DFT results

r2SCAN-D4//ωB97X-D3(BJ) run on dissociative electron attachment to gas-phase Pt(CO)3(PH3) producing Pt(CO)2(PH3)⁻ and CO (remark: not checked against measurements) finished: thermochemical threshold energy at 0 K = -0.09 eV